DFT results

r2SCAN+U+rVV10 run on CrIn2RbBr6 [P21/c, monoclinic] finished: occupied Cr 3d band center relative to the valence band maximum = -3.02 eV, Br 4p orbital occupancy per atom = 5.4, occupied Br 4p band center relative to the valence band maximum = -2.59 eV
r2SCAN run on Cr2Tl2AsS6 [C2/m, monoclinic] finished: occupied As 4s band center relative to the valence band maximum = -10.64 eV, As 4p orbital occupancy per atom = 2.6, S 3p orbital occupancy per atom = 4.6, occupied S 3p band center relative to the valence band maximum = -2.93 eV
r2SCAN run on FeMnLa3S7 [P63, hexagonal] finished: occupied Fe 3d band center relative to the valence band maximum = -3.99 eV, S 3p orbital occupancy per atom = 4.8, occupied S 3p band center relative to the valence band maximum = -2.48 eV
r2SCAN+rVV10 run on Ag2BaSiSe2S2 [C2, monoclinic] finished: occupied Se 4p band center relative to the valence band maximum = -3.48 eV, S 3p orbital occupancy per atom = 4.9, occupied S 3p band center relative to the valence band maximum = -3.93 eV
r2SCAN+rVV10 run on TlBr2Cl [Pnna, orthorhombic] finished: occupied Cl 3p band center relative to the valence band maximum = -1.55 eV
r2SCAN+rVV10 run on Pb3Te2Cl2 [C2/m] finished: occupied Te 5p band center relative to the valence band maximum = -1.78 eV, Cl 3p orbital occupancy per atom = 5.5, occupied Cl 3p band center relative to the valence band maximum = -3.51 eV
r2SCAN+rVV10 run on Bi3Mg3La [R-3, rhombohedral] finished: occupied Bi 6p band center relative to the valence band maximum = -1.92 eV
r2SCAN+rVV10 run on EuICl [Pnma, orthorhombic] finished: occupied Cl 3p band center relative to the valence band maximum = -5.15 eV